First-principles data

Na2IrO4 (C2/m, No. 12), (001)-oriented surface, d_slab = 10.4 Å by HSE → net magnetic moment μ 0.14 μ_B/atom
Ag2CdSiSeTe3 (Cm, No. 8) by HSE → calculated bandgap energy 1.12 eV
IrPTe (Pca2_1, No. 29), (010)-oriented surface, d_slab = 12.1 Å by HSE → mean nearest-neighbour distance 2.388 Å, height difference between the highest and lowest nuclei in the film 10.60 Å, closest atom–atom distance 2.268 Å
CeNiB4 (I4/mmm, No. 139), neutral Ce monovacancy (20-fold site), 24-atom cell, chemical potentials of the pure elements by GGA-PBEsol → defect formation energy 6.12 eV
Zr3TaPt2Ge4 (Cm) by r²SCAN → average nearest-neighbor distance around Zr (CN = 8) 2.904 Å, average nearest-neighbor distance around Ta (CN = 8) 2.855 Å
Rh2CuAl8 (C2/m), (010) surface, 13.6 Å film by HSE (remark: doubtful: it includes the strain energy of another functional's geometry) → surface energy γ 1.13 J/m^2
magnesium metavanadate (C2/m, No. 12), Nb replacing vanadium, 1 of 12 replaced by GGA-PBEsol (remark: doubtful: a label or description may not fit the structure that was computed) → unit-cell parameter a 9.916 Å, unit cell dimension b 3.474 Å, lattice constant c 7.030 Å, average distance from the impurity site to the 5 nearest atoms 1.925 Å, relative variation of the volume per atom 1.118 %
HfMoCN (P31m, No. 157) by HSEsol → electronic density of states near the Fermi level (within about 0.4 eV) 0.330 states/eV per atom
SrZn2AlSi (I4mm, No. 107) by PET-MAD-S 1.6 (machine-learned potential) → atomic volume 19.6 Å³ per atom
Ag2Ga2S3Te (C2, No. 5), P replacing S (site 1 of 2), 1 of 12 replaced by HSE → calculated largest E_g near the Fermi energy 1.166 eV, calculated HOMO-LUMO energy gap ΔE_HL 0.000 eV, highest spin moment of any atom 0.268 μ_B
PbSn4S5 (I4, No. 79) by AM05 (remark: doubtful: it includes the strain energy of another functional's geometry) → ΔE_f -0.45 eV per atom
Mn5FeGe3 (P6_3/mcm, No. 193), neutral Fe monovacancy, supercell of 36 atoms by HISS → electronic density of states near the Fermi level (within about 0.4 eV) 0.368 states/eV per atom, spin polarization near E_F -27.93 %, net spin magnetization integrated over the cell 84.65 μ_B, highest spin moment of any atom 4.019 μ_B
SrSbS2I (P2_1/m, No. 11), (110)-oriented surface, d_slab = 16.8 Å by GGA-PBEsol → ionisation energy 5.81 eV
CsLiSeO4 (F-43m, No. 216), (110)-oriented surface, d_slab = 11.5 Å by GGA-PBEsol → CBM depth below vacuum 2.53 eV
MgYCu2 (Fm-3m, No. 225), (110)-oriented surface, d_slab = 7.0 Å by r2SCAN+D3(BJ)+SOC (remark: doubtful) → electronic density of states near the Fermi level (within about 0.2 eV) 0.582 states/eV per atom
Hf2CBi (P6_3/mmc, No. 194) by r²SCAN → ΔE_f -0.69 eV per atom